First-principles data

* Ce(P2O7)(H2O)6⁻ (aq), square antiprismatic, doublet, ligand bound by 2 phosphoryl O; ligand, in any protonation state: pyrophosphate: ωB97M-V/SMD//B3LYP-D4 with no outer waters WBO for the Ce–phosphoryl O bond of the ligand 0.54, lowest Ce–OH2 Wiberg bond index 0.25, maximum cerium–water bond order (Wiberg) 0.32